Computed values

At the r2SCAN+rVV10 level, a C atom (bonded to O and Co, and to 3 Ir of the surface) of intact adsorbed CoCp(CO)2 on bare (111)-oriented iridium surface (adsorbate coverage of 0.98 per nm²) (remark: partly dissociated, with a bond stretched by over 18%; at best metastable, as a reacted form is lower) shows a carbon–oxygen bond length of 1.27 Å, a carbon–cobalt bond length of 1.93 Å, a length of the shortest bond from carbon to surface iridium of 2.11 Å, a distance from C to the farthest surface Ir atom bonded to it of 2.53 Å and a perpendicular height above the outermost heavy atom of the adsorbate-free substrate of 1.6 Å.
At the r²SCAN level, a carbon–zirconium defect pair (CO–ZrSi) in alpha-quartz SiO2 (C1-symmetric defect with net charge +2) shows a length of the defect's C-O bond of 1.268 Å and a net spin magnetic moment of 0 Bohr magnetons.
According to r2SCAN+rVV10, a C atom (bonded to O and W, and to Cu of the surface; one of 2 alike) of intact adsorbed W(CO)6 on bare Cu(111) (coverage 1.14 per nm²) (remark: at best metastable, as a reacted form is lower) has a carbon–oxygen bond length of 1.18 Å, a carbon–tungsten bond length of 2.21 Å, a C–Cu bond length to the surface of 1.97 Å and a perpendicular height above the outermost heavy atom of the adsorbate-free substrate of 1.9 Å.
At the r2SCAN+rVV10 level, a C atom (bonded to O and Mo, and to O of the surface) of intact adsorbed Mo(CO)6 on hydroxylated m-HfO2(-111) with terminal and bridging OH coverages of 2.3 and 2.3 nm⁻² (adsorbate coverage of 0.76 per nm²) (remark: a bond of the surface opens) shows a carbon–oxygen bond length of 1.28 Å, a carbon–molybdenum bond length of 2.21 Å, a C–O bond length to the surface of 1.32 Å and a perpendicular height above the outermost heavy atom of the adsorbate-free substrate of 0.5 Å.
According to r2SCAN+rVV10, a C atom (in CO; bonded to O, and to 3 Mo of the surface) of reacted tricarbonyl(2,3-dimethylbutadiene)ruthenium (split into C8H10O2Ru (on Mo and O) and CO (on Mo)) on Mo(110) with one threefold-site O atom per two top-layer Mo atoms (2×1 periodicity) (adsorbate coverage of 0.89 per nm²) (remark: other products may be lower) has a carbon–oxygen bond length of 1.17 Å, a length of the shortest bond from carbon to surface molybdenum of 2.00 Å, a distance from C to the farthest surface Mo atom bonded to it of 2.65 Å and a perpendicular height above the outermost heavy atom of the adsorbate-free substrate of 0.7 Å.